H loss from adsorbed CH3CH2CH2 to give CH3CH2CH* and H* on β-Mo2N(001) with Mo/N termination by r2SCAN+rVV10//rev-vdW-DF2 (remark: the same calculation in rev-vdW-DF2 missed its lab check) → barrier height from the adsorbed reactant to the transition state 0.63 eV
surface reaction HCOOH_ads → CHOH_ads + O_ads on single-crystal Mo(110) by r2SCAN+rVV10//rev-vdW-DF2 (remark: the same calculation in rev-vdW-DF2 missed its lab check) → barrier height from the adsorbed reactant to the transition state 0.40 eV, saddle-point energy with respect to the gaseous reactant -1.54 eV
RhH(CO)2(a) → Rh(CO)2(a) + H(a) on RhAl(110)-Al/Rh by rev-vdW-DF2 (remark: this method missed its lab check) → barrier height from the adsorbed reactant to the transition state 0.18 eV
the reaction CH2CH2OH* → CHCH2OH* + H* on Ru(0001) by rev-vdW-DF2 (remark: this method missed its lab check) → barrier height from the adsorbed reactant to the transition state 0.35 eV
reaction Ir(acac)2* → Ir(CH3C(O)CHC(CH2)O)(acac)* + H* on Si-terminated IrSi(011) (axes b < a < c), acac: acetylacetonate by RPBE//rev-vdW-DF2 → barrier height from the adsorbed reactant to the transition state 0.75 eV
decomposition of adsorbed CH3N(CH2)CH2C(CH2)O to adsorbed CH2C(CH2)O and adsorbed CH3NCH2 on the Cu(111) surface by RPBE//rev-vdW-DF2 → barrier height from the adsorbed reactant to the transition state 1.10 eV
*BH3 → *BH2 + *H on Rh(111) predosed with chlorine to 4.0 atoms nm⁻², 1.01 nm² of surface per periodic cell by RPBE//rev-vdW-DF2 → barrier height from the adsorbed reactant to the transition state 0.11 eV, reverse reaction barrier with respect to separately adsorbed products 0.12 eV, change in transition-state energy from the clean surface, with both energies relative to the gas 0.45 eV
reaction Ti(cyclo[CCHCHCHCH])(N(CH3)2)3* → Ti(N(CH3)2)3* + cyclo[CCHCHCHCH]* on Si-terminated TiSi(210) (axes b < c < a) by optB88-vdW//rev-vdW-DF2 (remark: the same calculation in rev-vdW-DF2 missed its lab check) → barrier height from the adsorbed reactant to the transition state 0.95 eV
reaction Sc(cyclo[CCHCHCHCH])* → Sc* + cyclo[CCHCHCHCH]* on Al/Sc-terminated Al3Sc(111) precovered with 10.3 N per nm², 1.16 nm² of surface per periodic cell by RPBE//rev-vdW-DF2 (remark: the surface itself rearranges; the layer rearranges into a higher form than its reference, and a lower one may exist; the barrier may be far too high, as the path may not begin at the reactant's lowest pose; the saddle has no imaginary mode on a rigid slab; may include a further rebuilding of the surface) → barrier height from the adsorbed reactant to the transition state 1.39 eV
SiCl3OC(CH3)(CHC(CH3)(O))_ad → acac_ad + SiCl3_ad on NiSi2(111) (Si termination), acac: acetylacetonate by optB88-vdW//rev-vdW-DF2 (remark: the same calculation in rev-vdW-DF2 missed its lab check; a lower, chelated state may have been missed; only an estimate, as no saddle converged) → barrier height from the adsorbed reactant to the transition state 1.21 eV
surface reaction Ir(hfac)(CO)(ads) → Ir(CO)(ads) + hfac(ads) on Ir(111), hfac: hexafluoroacetylacetonate by r2SCAN+rVV10//rev-vdW-DF2 (remark: the same calculation in rev-vdW-DF2 missed its lab check; DFT didn't follow the whole path) → barrier height from the adsorbed reactant to the transition state 0.67 eV
H transfer from adsorbed CH2OH to the Ni/Si-terminated NiSi(010) surface (unit cell with b < a < c) to give CHOH* and H* by rev-vdW-DF2 (remark: this method missed its lab check) → barrier height from the adsorbed reactant to the transition state 1.26 eV
the reaction CH3CH2CH3* → CH3CH2CH2* + H* on Al-terminated Al3Ti(110) by r2SCAN+rVV10//rev-vdW-DF2 (remark: the same calculation in rev-vdW-DF2 missed its lab check) → barrier height from the adsorbed reactant to the transition state 1.68 eV, saddle-point energy with respect to the gaseous reactant 1.42 eV
decomposition of adsorbed CH3CH(C)NCHCNC to adsorbed CH3CH(C)NCHC and adsorbed CN on the Ni(111) surface by rev-vdW-DF2 (remark: this method missed its lab check) → barrier height from the adsorbed reactant to the transition state 0.64 eV
CH3O(a) → CH3(a) + O(a) on the Si-terminated (111) face of CoSi2 by optB88-vdW//rev-vdW-DF2 (remark: the same calculation in rev-vdW-DF2 missed its lab check) → barrier height from the adsorbed reactant to the transition state 1.84 eV
reaction Rh(acac)* → Rh* + acac* on Si-terminated MnP-type RhSi(011) (axes b < a < c), acac: acetylacetonate by rev-vdW-DF2 (remark: this method missed its lab check; the saddle is mainly another motion than the bond's breaking) → barrier height from the adsorbed reactant to the transition state 1.26 eV
CH3CH(CH3)CH3(a) → CH3CH(CH2)CH3(a) + H(a) on IrAl(110)-Al/Ir by rev-vdW-DF2 (remark: this method missed its lab check) → barrier height from the adsorbed reactant to the transition state 0.74 eV, saddle-point energy with respect to the gaseous reactant 0.25 eV
Mo(PF3)5* dissociation to Mo(PF3)4* and PF3* on the silicon-terminated hexagonal MoSi2(10-11) surface by r2SCAN+rVV10//rev-vdW-DF2 (remark: the same calculation in rev-vdW-DF2 missed its lab check) → barrier height from the adsorbed reactant to the transition state 0.84 eV
SiF3(ads) → SiF2(ads) + F(ads) on Si-terminated C54-phase TiSi2(111) by RPBE//rev-vdW-DF2 → barrier height from the adsorbed reactant to the transition state 0.40 eV
surface reaction MoF(ads) → Mo(ads) + F(ads) on Si-terminated Mo5Si3(110) by RPBE//rev-vdW-DF2 → barrier height from the adsorbed reactant to the transition state 1.64 eV
scission of surface-bound C2H5 into surface-bound CH3 and CH2 on the Si/Ti termination of Ti5Si3(0001) by optB88-vdW//rev-vdW-DF2 (remark: the same calculation in rev-vdW-DF2 missed its lab check; the program warned about an electronic state) → barrier height from the adsorbed reactant to the transition state 1.18 eV
cyclo[CCHCHCHCH](a) → CHCHCHCHC(a) step on a NiAl(110) slab with mixed Al–Ni termination by optB88-vdW//rev-vdW-DF2 (remark: the same calculation in rev-vdW-DF2 missed its lab check) → barrier height from the adsorbed reactant to the transition state 1.19 eV
the reaction SiCl(CH3)2* → Si(CH3)2* + Cl* on Co(0001) by r2SCAN+rVV10//rev-vdW-DF2 (remark: the same calculation in rev-vdW-DF2 missed its lab check; the top lies below the separated reactants or products) → barrier height from the adsorbed reactant to the transition state -0.02 eV
CH3C(CH2)CH3* ⟶ CH3C(CH)CH3* + H* at the Al-terminated (110) facet of γ-phase TiAl by RPBE//rev-vdW-DF2 → barrier height from the adsorbed reactant to the transition state 1.28 eV, saddle-point energy with respect to the gaseous reactant 1.37 eV